[RPBE//r2SCAN+rVV10] clean Al(110) surface after uptake of 1.1 I atoms/nm², reaction I(g) → I(surface), periodic surface cell, 0.90 nm² in area (remark: r2SCAN+rVV10 missed its lab check): ΔEr averaged over coverage from 0 to this value = -2.29 eV
[r2SCAN+rVV10] hydroxyl-terminated monoclinic-phase HfO2(001) carrying 7.6 bridging OH groups per nm², after 0.9 OH groups per nm² were each replaced by one Br, reaction OH(surface) + 1/2 Br2(g) → Br(surface) + 1/2 O2(g) + 1/2 H2(g), periodic surface cell, 1.05 nm² in area (remark: not checked against measurements): ΔEr averaged over coverage from 0 to this value = 1.95 eV